{"compound": "Pt2SSeTe2", "space_group": "P3m1", "method": "GGA-PBEsol", "density of states within about 0.4 eV of the Fermi level [states/eV per atom]": 0.316}
{"compound": "MoReS2TeSe", "space_group": "Pm", "system": "1/1 superlattice", "method": "r²SCAN", "density of states within about 0.4 eV of the Fermi level [states/eV per atom]": 0.405}
{"compound": "Al2Ga2N2PAs", "space_group": "Pm", "system": "1/1 superlattice", "method": "revPBE+D3(BJ)", "density of states within about 0.4 eV of the Fermi level [states/eV per atom]": 0.102}
{"compound": "hcp Os", "method": "GGA-PBE", "density of states within about 0.4 eV of the Fermi level [states/eV per atom]": 0.596, "Drude plasma energy (mean over directions) [eV]": 8.577, "Drude plasma energy (in the basal plane) [eV]": 8.081, "Drude plasma energy (along c) [eV]": 9.492, "resistivity times mean free path, ρλ (mean over directions) [10⁻¹⁶ Ω m²]": 5.497, "resistivity times mean free path, ρλ (in the basal plane) [10⁻¹⁶ Ω m²]": 6.373}